## orthorhombic InGa<sub>4</sub>AlAs<sub>6</sub> (Pmm2, #25), in the InGa<sub>4</sub>AlP<sub>6</sub> lattice
HSEsol results
lowest photon energy hν with α ≥ 10 μm⁻¹: 2.885 eV
optical reflectivity at a wavelength of 589 nm: 30.53 %
real refractive index (589 nm): 3.469
k (589 nm): 0.026
real refractive index (193 nm): 1.809
k (193 nm): 2.766

## SiSe2 (Ibam), at 6 GPa
PBEsol+D3(BJ) results
median energy of optical transitions: 5.431 eV

## hexagonal NiCu<sub>15</sub> (P-6m2, #187)
HSE results
formation energy: 0.03 eV atom⁻¹

## rhombohedral Y<sub>6</sub>WS<sub>12</sub> (R-3, #148)
r²SCAN results
volume: 23.3 Å³/atom

## TiTaRh5Pt (Pmm2)
HSE results
formation energy: -0.86 eV atom⁻¹

## tetragonal Co<sub>2</sub>Pt<sub>3</sub>Ni<sub>2</sub> (I4mm, #107)
GGA-PBEsol results
DOS near E<sub>F</sub> (about ±0.2 eV): 1.141 states/eV per atom
near-E<sub>F</sub> spin polarization: -59.32 %
maximum spin magnetic moment on a single atom: 1.926 μB

## monoclinic Co<sub>3</sub>IrGe<sub>4</sub> (C2/m, #12)
AM05 results
DOS near E<sub>F</sub> (about ±0.2 eV): 0.550 states/eV per atom

## trigonal PdNi<sub>6</sub>Au<sub>2</sub>In<sub>3</sub> (P3m1, #156)
GGA-PBEsol results
DOS near E<sub>F</sub> (about ±0.4 eV): 0.883 states/eV per atom

## RbInI4O12 (C2), +1% biaxial strain in the (001) plane, other dimensions held
HSE results
theoretical band gap E<sub>g</sub>: 4.54 eV

## cubic NiAgAl<sub>2</sub> (Fm-3m, #225)
PET-OMat-S (machine-learned potential) results
volume: 14.1 Å³/atom

## rhombohedral Al<sub>5</sub>As<sub>2</sub>Sb<sub>3</sub> (R-3m, #166), +2% [0001] uniaxial strain
r²SCAN results
DOS near E<sub>F</sub> (about ±0.2 eV): 0.352 states/eV per atom
E<sub>strain</sub>: 2.656 meV per atom
uniaxial stress (tension positive): 1.915 GPa

## hexagonal SnAt<sub>2</sub> (P6<sub>3</sub>mc, #186)
r2SCAN+rVV10 results
electron effective mass m*: 0.20 m_0